DFT results

| Formula | Space group | System | Functional | Remark | Result |
|---|---|---|---|---|---|
| Y3Ba7O2 | Cmmm | - | MS-B86bl | - | N(E) within ~0.4 eV of EF 1.451 states/eV per atom |
| PtFeF6 | P-31c | - | r2SCAN+rVV10 | - | N(E) within ~0.4 eV of EF 0.304 states/eV per atom; spin polarization ratio near the Fermi energy -99.87 %; maximum site-projected spin moment 3.991 μ_B |
| LuBaP2O8 | P-3m1 | +1% (0001) biaxial strain | HSE03+SOC | - | N(E) within ~0.4 eV of EF 0.692 states/eV per atom; elastic strain energy 1.374 meV atom⁻¹; half-trace of the in-plane stress tensor (compression negative) 1.392 GPa |
| Ni8AuInSn2 | P3m1 | at 4 GPa | r2SCAN | - | N(E) within ~0.4 eV of EF 0.785 states/eV per atom |
| VAu2 | Cmcm | - | PBEsol | doubtful: the cells may differ in a second way, such as a distortion that only some of them made, so their differences needn't come from the stated change | N(E) within ~0.4 eV of EF 0.935 states/eV per atom |
| Bi3La4Te | Pmmm | - | r2SCAN | - | N(E) within ~0.4 eV of EF 0.349 states/eV per atom; E − E(I4/mmm ordering) 2.259 meV atom⁻¹ |
| Pt4ZrSe8Te2 | P3m1 | cell parameters taken from VPt4Se8Te2 | r2SCAN+D3(BJ) | - | N(E) within ~0.4 eV of EF 0.250 states/eV per atom; Voigt–Reuss–Hill shear modulus 32.76 GPa; Young's modulus E in the Hill approximation 81.96 GPa; c11 165.7 GPa; c12 53.96 GPa; c13 35.26 GPa |
| InNi4 | Immm | spins ferromagnetic | r2SCAN | - | N(E) within ~0.4 eV of EF 0.899 states/eV per atom; spin polarization ratio near the Fermi energy -53.54 %; maximum site-projected spin moment 0.690 μ_B |